Simulation summary

formula; space group; system; functional; remark; result
Y6Al2SiS14; P3; -; r²SCAN; signs depend on the cell's orientation; "NLO coefficient d33 6.63 pm/V; NLO coefficient d11 1.87 pm/V; NLO coefficient d31 -1.51 pm/V; NLO coefficient d22 0.95 pm/V"
tetragonal Zr₃Ge; No. 86; at T = 300 K; r²SCAN; -; "phonon frequency below which 50% of the heat is carried for a grain size of 100 nm 69 cm⁻¹; phonon frequency below which 90% of the heat is carried for a grain size of 100 nm 149 cm⁻¹"
monoclinic V₃WSe₈; No. 8; -; r2SCAN+U+rVV10 and PBEsol+U; -; highest polar LO phonon frequency 352 cm⁻¹
rhombohedral Sc₂Ga₂Te; No. 166; -; PBEsol with spin–orbit coupling; -; room-temperature resistivity 24.0 μΩ cm
orthorhombic Sr₅Sn₂P₆; No. 55; -; r2SCAN+rVV10 and r2SCAN; -; effective LO phonon energy ħω_LO 31 meV
orthorhombic LaSi₃N₅; No. 19; -; r²SCAN; -; "electron Fröhlich coupling constant 3.40; polaron binding energy for electrons 230 meV; hole polaron coupling constant (Froehlich alpha) 3.05; E_b (hole polaron) 205 meV; effective LO phonon energy ħω_LO 65 meV"
tetragonal AgAlGeO₄; No. 82; at T = 300 K; r²SCAN; -; "lattice thermal conductivity κ_L in the a direction 3.1 W m⁻¹ K⁻¹; κ_L along b 3.1 W m⁻¹ K⁻¹; κ_ph ∥ c 2.7 W m⁻¹ K⁻¹"
monoclinic Cu₈O₇; No. 8; at T = 600 K; r²SCAN; -; "cubic force at classical thermal amplitudes (% of harmonic) 29; percent 4-phonon contribution to τ⁻¹ of heat-carrying phonons 23; coherences' conductivity κ_C as a percentage of total lattice thermal conductivity 13"
tetragonal Ca₄SbAsO; No. 107; -; r²SCAN; -; "phonon free energy at 50 K 34 meV atom⁻¹; phonon free energy at 100 K 30 meV atom⁻¹; phonon free energy at 200 K 12 meV atom⁻¹; phonon free energy at 298 K -17 meV atom⁻¹; phonon free energy at 600 K -147 meV atom⁻¹; phonon free energy at 1000 K -379 meV atom⁻¹"
rhombohedral CaLa₂HfO₆; No. 146; -; r²SCAN; -; static k value 21.0
monoclinic MnSc₂Se₂S₂; No. 8; at T = 600 K; r²SCAN; -; "cubic force at classical thermal amplitudes (% of harmonic) 26; percent 4-phonon contribution to τ⁻¹ of heat-carrying phonons 13; coherences' conductivity κ_C as a percentage of total lattice thermal conductivity 20"
tetragonal ordered CdTe₀.₂S₀.₈; No. 119; -; r2SCAN+rVV10; -; specific heat capacity at room temperature 0.287 kJ/(kg K)
NO3Br; P212121; electrons; r2SCAN with spin–orbit coupling; -; "S at carrier concentration 1e+18 cm⁻³ and T = 900 K -785 uV/K; S at carrier concentration 1e+19 cm⁻³ and T = 900 K -586 uV/K; S at carrier concentration 1e+20 cm⁻³ and T = 900 K -388 uV/K; S at carrier concentration 1e+21 cm⁻³ and T = 900 K -195 uV/K"
hexagonal Na3Bi; P63/mmc; electrons; r2SCAN with spin–orbit coupling; The undoped crystal's own electrons and holes change the coefficient by 10 μV/K or more up to 10¹⁸ per cm³ at 300 K, up to 10¹⁹ at 600 K and up to 10¹⁹ at 900 K, and the second set's often at heavier doping and lower temperature too. Those values hang on the gap, and on giving electrons and holes the same relaxation time. r2SCAN can close a real gap. HSE06 gives these bands a gap of 0.02 eV; "S at carrier concentration 1e+18 cm⁻³ and T = 300 K -66 uV/K; S at carrier concentration 1e+19 cm⁻³ and T = 300 K -51 uV/K"
orthorhombic K₃PS₄; No. 62; -; r2SCAN+rVV10 and r2SCAN; -; "frequency ω of the strongest infrared-active mode 545 cm⁻¹; infrared intensity I_IR of the strongest IR-active phonon 495 km/mol; IR intensity summed over all modes 2001 km/mol; highest polar LO phonon frequency 577 cm⁻¹"
Cu2CdSiTe2S2; Fmm2; -; r²SCAN; -; "frequency ω of the strongest infrared-active mode 437 cm⁻¹; infrared intensity I_IR of the strongest IR-active phonon 644 km/mol; IR intensity summed over all modes 1975 km/mol; highest polar LO phonon frequency 462 cm⁻¹"